Simulation summary

Q: What does r2SCAN meta-GGA give for ScV$_{3}$O$_{9}$(100) surface (space group P2$_{1}$/m)?
A: The surface energy is 0.38 J m-2.

Q: What does r2SCAN meta-GGA give for Sc$_{5}$Te$_{6}$ (space group C2/m)?
A: The calculated E$_{gap}$ is 0.00 eV.

Task: estimate the r2SCAN meta-GGA result for palladium monosilicide (PdSi) (space group P2$_{1}$3).
Answer: average energy of a set of vacancies -1.38 eV

Q: What does r2SCAN meta-GGA give for Sr$_{2}$Pd$_{2}$Pt$_{2}$P$_{3}$ (space group I$\bar{4}$m2)?
A: The volume is 18.9 A^3/atom.